Task: estimate the r2SCAN+U result for Rb$_9$Ni$_8$O$_{17}$ [Imm2, no. 44].
Answer: calculated band gap 1.23 eV